[PBEsol on HSE06 geometries] low quartz (SiO2), oxygen–silicon divacancy (VO–VSi), charge -1, spin 1/2, about C1 symmetry, nucleus: O with 2 Si at 1.60 to 1.65 Å, 2.7 Å from the atom with the most spin: isotropic hyperfine interaction with the oxygen-17 nucleus = -7.19 MHz, electron–nuclear dipolar coupling constant T for ¹⁷O (A∥ = A_iso + 2T) = -2.17 MHz, eQV_zz/h at the ¹⁷O nucleus = -5.37 MHz, spin density integrated over the atom's Voronoi cell = 0.013 electrons